| Crystal | Case | Method | Remark | Result |
|---|---|---|---|---|
| decomposition of surface-bound CH4 to surface-bound CH3 and H on Si-terminated Mo3Si(110) bearing a CH3 precoverage of 7.4 per nm² | 1.35 nm² cell | r2SCAN+rVV10//rev-vdW-DF2 | the same calculation in rev-vdW-DF2 missed its lab check on clean surfaces' barriers; the layer rearranges into a lower form than its reference; the layer has a lower arrangement that the search missed; the barrier may be too high, as the path starts above the reactants' lowest state; the layer rearranges into a higher form than its reference, and a lower one may exist | reverse barrier referenced to the products adsorbed separately 0.49 eV |
| SiH4* → SiH3* + H* on Cp-precovered Mo(110) (2.3 Cp/nm²) | 1.75 nm² cell | RPBE//rev-vdW-DF2 | - | reverse barrier referenced to the products adsorbed separately 0.47 eV; transition-state level on the energy profile, with the gas-phase reactant as zero -1.50 eV |